Simulation summary

DFT-HSE06 run on intermetallic Rb3KZn2Sn2 (Pm, no. 6), cesium substituting for rubidium (site 3 of 3), 1 in 12 (remark: doubtful: it includes the strain energy of another functional's geometry) finished: energy of substitution = 0.00 eV
DFT-HSE06 run on AlGa4P3Sb2 (Cm, no. 8), lead substituting for gallium (site 2 of 4), 1 in 12 (remark: doubtful: it includes the strain energy of another functional's geometry) finished: energy of substitution = 2.10 eV
r²SCAN+SOC run on silver indium selenide (AgInSe2) (R-3m, no. 166), magnesium substituting for silver, 1 in 7 (remark: doubtful: it includes the strain energy of another functional's geometry) finished: energy of substitution = -2.35 eV
PET-OMAD-S (machine-learned potential) run on anti-CdI2-type Ti2O, silver substituting for titanium, 1 in 18 finished: energy of substitution = 2.32 eV